In5 N4 P1 (space group R3m), [0001] axis strained uniaxially by -1.5% by GFN1-xTB (tight binding) => strain-induced change in total energy 1.080 meV/atom, stress along the uniaxial loading direction (positive for tension) -1.310 GPa
ordered Sn0.125Si0.875 (space group I-42m), -1% (001) biaxial strain by rev-vdW-DF2 => strain-induced change in total energy 2.086 meV/atom, average in-plane stress (tensile positive) -1.504 GPa
thortveitite-type In2Ge2O7, +1.5% (001) biaxial strain by GAM => strain-induced change in total energy 2.899 meV/atom, average in-plane stress (tensile positive) 2.518 GPa
ordered Ga0.25Al0.75As0.75Sb0.25 (space group P3m1), -2.4% (0001) biaxial strain by GGA-PBEsol => strain-induced change in total energy 13.30 meV/atom, average in-plane stress (tensile positive) -3.780 GPa
chalcopyrite CdSiAs2, +4.5% [110]/[001] shear strain by SCAN+rVV10 => strain-induced change in total energy 6.782 meV/atom, σ_shear 2.231 GPa
Ta1 W5 (space group Cmmm), uniaxial ε_[001] = -3.6%, ε_⊥ = 0 by EAM (force field) => strain-induced change in total energy 33.55 meV/atom, stress along the uniaxial loading direction (positive for tension) -19.10 GPa
ordered Ge0.3Si0.7 (space group R3m), +1.5% (0001) biaxial strain, out-of-plane dimension fixed by GGA-PBEsol => strain-induced change in total energy 6.217 meV/atom, average in-plane stress (tensile positive) 3.092 GPa
Ge1 O2 (space group Pna21), uniaxial ε_[100] = +1%, ε_⊥ = 0 by r²SCAN => strain-induced change in total energy 0.218 meV/atom, stress along the uniaxial loading direction (positive for tension) 0.456 GPa
Li1 P3 Si2 (space group Imm2), +2.25% [001]/[100] shear strain by rev-vdW-DF2 => strain-induced change in total energy 1.343 meV/atom, σ_shear 0.994 GPa
Te1 Zn1 (space group P6422), uniaxial ε_[0001] = +2.25%, ε_⊥ = 0 by WC => strain-induced change in total energy 3.647 meV/atom, stress along the uniaxial loading direction (positive for tension) 2.079 GPa
ordered ZnYCuAs1.5P0.5 (space group Cm), -2% (001) biaxial strain by PET-OMAD-S (machine-learned potential) => strain-induced change in total energy 4.379 meV/atom, average in-plane stress (tensile positive) -1.995 GPa
ordered GeS0.5Te0.5 (space group Cm), -0.5% (001) biaxial strain by r²SCAN (remark: doubtful: it relaxed to a cell whose proportions differ from the given one's by over 8%) => strain-induced change in total energy 0.199 meV/atom, average in-plane stress (tensile positive) -0.241 GPa
Pb3 S4 Sn1 (space group C2/m), +0.75% (001) biaxial strain by SevenNet-l3i5 (machine-learned potential) => strain-induced change in total energy 0.816 meV/atom, average in-plane stress (tensile positive) 0.655 GPa
ordered GaP0.6Sb0.4 (space group R3m), +3% (11-20) biaxial strain by GGA-PBEsol => strain-induced change in total energy 17.63 meV/atom, average in-plane stress (tensile positive) 3.771 GPa
face-centered cubic Ir, [110] axis strained uniaxially by +1.6% by PET-MAD-S 1.6 (machine-learned potential) => strain-induced change in total energy 5.177 meV/atom, stress along the uniaxial loading direction (positive for tension) 6.924 GPa
B1 PbSe, -1% (110) biaxial strain by rev-vdW-DF2 => strain-induced change in total energy 1.882 meV/atom, average in-plane stress (tensile positive) -0.997 GPa
ordered Ta0.25Nb0.75As0.5P0.5 (space group Cm), -1.2% (001) biaxial strain by HSE03+SOC => strain-induced change in total energy 4.512 meV/atom, average in-plane stress (tensile positive) -3.738 GPa
Pt1 S2 Se2 Sn1 (space group P-3m1), -2% (0001) biaxial strain by rVV10 => strain-induced change in total energy 7.231 meV/atom, average in-plane stress (tensile positive) -2.526 GPa
rutile-type ZrO2, +3% (001) biaxial strain by PET-MAD-S 1.6 (machine-learned potential) => strain-induced change in total energy 22.70 meV/atom, average in-plane stress (tensile positive) 9.037 GPa
NaAgAl2S4 (space group I-4), +1% biaxial strain in the (001) plane by r²SCAN => strain-induced change in total energy 0.580 meV/atom, average in-plane stress (tensile positive) 0.423 GPa
orthorhombic BeSiN2, +0.8% (001) biaxial strain by r²SCAN => strain-induced change in total energy 1.990 meV/atom, average in-plane stress (tensile positive) 4.707 GPa
Sn2GeSi (space group P3m1), +1.5% biaxial strain in the (11-20) plane by GFN1-xTB (tight binding) => strain-induced change in total energy 3.031 meV/atom, average in-plane stress (tensile positive) 1.168 GPa
Cd1 La3 O1 (space group Pm-3m), [110] axis strained uniaxially by -1% by PET-MAD-S 1.6 (machine-learned potential) => strain-induced change in total energy 0.643 meV/atom, stress along the uniaxial loading direction (positive for tension) -0.846 GPa
L12 Pt3Ag (space group Pm-3m), +1% uniaxial strain along [110] by PET-OMat-S (machine-learned potential) => strain-induced change in total energy 0.743 meV/atom, stress along the uniaxial loading direction (positive for tension) 1.463 GPa